Rb2BaSrI6 (R3)
functional: PBEsol
elastic Debye temperature θ_D: 87.85 K

Sr2Pd3 (Immm)
functional: r²SCAN
elastic Debye temperature θ_D: 220.4 K

SrCO3 (Imm2)
functional: PBEsol
elastic Debye temperature θ_D: 300.0 K

TaNi (No. 123)
functional: PBEsol
elastic Debye temperature θ_D: 282.2 K

NbV₃Au₃ (No. 183)
functional: PET-OMat-S (machine-learned potential)
remark: not the ground state
elastic Debye temperature θ_D: 280.0 K

NaAgHgGeSSe₃ (No. 1)
functional: PET-OMat-S (machine-learned potential)
elastic Debye temperature θ_D: 157.3 K

V₃Ru₂Ir (No. 12)
functional: PBEsol
elastic Debye temperature θ_D: 364.5 K

diindium pentatelluride (No. 87)
functional: PBEsol
elastic Debye temperature θ_D: 160.3 K

CsRb2InCl4 (P2/m)
functional: PBEsol
elastic Debye temperature θ_D: 152.8 K

Hf2IrSi2 (Immm)
functional: HSE06
elastic Debye temperature θ_D: 400.0 K

Al3NbO7 (Cmcm)
functional: B3LYP
elastic Debye temperature θ_D: 604.0 K

ZnGa₂Te₂Se₂ (No. 5)
functional: MACE-MPA-0 (machine-learned potential)
elastic Debye temperature θ_D: 211.8 K

KHSe (No. 160)
functional: HSE03
elastic Debye temperature θ_D: 157.3 K

CsZnSb (No. 187)
functional: PBEsol
elastic Debye temperature θ_D: 189.4 K

Cs₄BeBi₂ (No. 166)
functional: PBEsol
elastic Debye temperature θ_D: 89.69 K

Ti₃Ir₂AgGaAl₂ (No. 38)
functional: PBEsol
elastic Debye temperature θ_D: 407.6 K

Tl2PdHgBr6 (C2/m)
functional: PBEsol
elastic Debye temperature θ_D: 102.2 K

Hf2RuN3 (Immm)
functional: HSE06
elastic Debye temperature θ_D: 465.0 K

Ni₄NbWAl₆ (No. 12)
functional: PBEsol
elastic Debye temperature θ_D: 465.9 K

Zr₃Pd₄Bi₂As₂ (No. 121)
functional: PBEsol
elastic Debye temperature θ_D: 245.6 K

Ba4SSe3 (R-3m)
functional: PBEsol
elastic Debye temperature θ_D: 221.9 K

FrCdI₂Cl (No. 123)
functional: optPBE-vdW
elastic Debye temperature θ_D: 143.7 K

MgHgZn₂Se₄ (No. 115)
functional: HISS
elastic Debye temperature θ_D: 233.9 K

Cu₂SiS₃ (No. 44)
functional: PBEsol
elastic Debye temperature θ_D: 392.1 K

LaYH₄ (No. 123), superlattice with a 1 + 1 repeat
functional: HSE06
elastic Debye temperature θ_D: 443.4 K

ScRh₂Cu (No. 123)
functional: HSE06
elastic Debye temperature θ_D: 349.1 K

Ag₂MgSnCl₆ (No. 146)
functional: PBEsol
elastic Debye temperature θ_D: 170.8 K

InCuSn (No. 216)
functional: PBEsol
elastic Debye temperature θ_D: 217.2 K

ScHfN₂ (No. 166)
functional: PBEsol
elastic Debye temperature θ_D: 654.5 K

SrMgAsH (No. 156)
functional: PBEsol
remark: doubtful: it relaxed to a cell whose proportions differ from the given one's by over 8%
elastic Debye temperature θ_D: 297.4 K

In₂AlGaSe₄ (No. 1)
functional: SevenNet-0 (machine-learned potential)
elastic Debye temperature θ_D: 135.9 K

NbTi₃CN₃ (No. 156)
functional: PBEsol
elastic Debye temperature θ_D: 744.1 K